Simulation summary

Crystal, Space group, Method, Volume [Å³/atom]
RbLi2SrSe4, I4mm, PET-OMat-S (machine-learned potential), 25.2